Calculated properties

According to Boltzmann equation in r2SCAN, Cs2Cd2InAlTe6 (space group C2, No. 5) has an off-diagonal share of κ_lat at 300 K with the r2SCAN meta-GGA of 55 %, a ratio of largest to smallest principal lattice thermal conductivity at 300 K from the phonon Boltzmann equation at the r²SCAN level of 2.27, a lattice contribution to the thermal conductivity along the least conducting axis at 300 K, calculated by solving the BTE with the r²SCAN functional of 0.14 W/m-K, a mode-averaged phonon linewidth normalized by frequency at 300 K with the r2SCAN meta-GGA of 7.6 % and a lattice thermal conductivity (κxx + κyy + κzz)/3 at 300 K (r2SCAN, BTE) of 0.26 W/m-K.